Calculated properties

interstitial O in amorphous In-Zn oxide (In:Zn = 1:1), at a site where it rests at charge 0 as a peroxide ion, with O bonded to Zn at 2.16 Å, In at 2.18 Å, In at 2.30 Å, and O bonded to Zn at 2.16 Å, In at 2.16 Å, In at 2.39 Å by HSE06 (relaxed in HSE06) (remark: a learned potential made the glass; not checked against measurements, and a related check on crystals missed; one site in one model; a lower form of another sort isn't counted) → (0/−1) acceptor level below the conduction band 0.12 eV, (−1/−2) double acceptor level below the conduction band 1.33 eV, (0/−1) acceptor level above the valence band 2.00 eV, (−1/−2) double acceptor level above the valence band 0.79 eV